{"formula": "clean (0001)-oriented α-Al2O3 surface", "case": "surface Al atom (bonded to 3 O, and to N of the adsorbate; 0.4 Å above the adsorbate-free surface's top heavy atom) beside intact adsorbed SiMe3(NMe2), coverage = 0.73/nm2", "xc": "r2SCAN ΔSCF on r2SCAN+rVV10 geometries", "remark": "its lab check passed, but had no case like this", "aluminum 2p3/2 core-electron binding energy shift (ΔCEBE) from the same level in the substrate [eV]": -0.55, "initial-state part of BE(Al 2p3/2) − BE(substrate Al 2p3/2) [eV]": -0.79, "Al 2p3/2 XPS shift due to final-state effects, measured from the substrate's own peak [eV]": 0.24}
{"formula": "bixbyite In2O3", "case": "Mn(i)", "xc": "DFT-r2SCAN", "remark": "this charge state isn't settled", "shortest Mn–O separation, defect charge +4 [Å]": 1.89, "shortest Mn–O separation, defect charge +3 [Å]": 1.93, "shortest Mn–O separation, defect charge +2 [Å]": 2.11}
{"formula": "unsupported 8-cation-layer (101) slab cleaved from ferroelectric o-ZrO2 (Pca21)", "case": "c as the polar axis, biaxial strain of -1.5%, OH⁻/H⁺ adsorbed on the positive/negative polar surfaces, 1 each per 36 Å²", "xc": "r2SCAN+rVV10", "remark": "the same calculation in HSE06 missed its lab check; sensitive to the arrangement of H; the k-mesh can miss a band edge", "ionization energy from the bulk VBM at the positive polar surface [eV]": 6.26, "ionisation energy from the bulk band edge (polarisation's negative face) [eV]": 6.29}
{"formula": "amorphous gallium zinc oxide with an atomic Ga:Zn ratio of 5:1", "case": "Ga atom (bonded to 5 O; 3.79 Å from the defect) at an O vacancy (charge 0; the missing O was bonded to 2 Ga and 2 Zn; nearest metals Ga at 1.5 Å, Ga at 1.7 Å, Zn at 2.5 Å, Zn at 2.6 Å and Ga at 3.3 Å)", "xc": "HSE06 on r2SCAN geometries", "remark": "such values missed their lab check; a learned potential made the glass", "nuclear quadrupole coupling constant C_Q of ⁷¹Ga [MHz]": 10.7}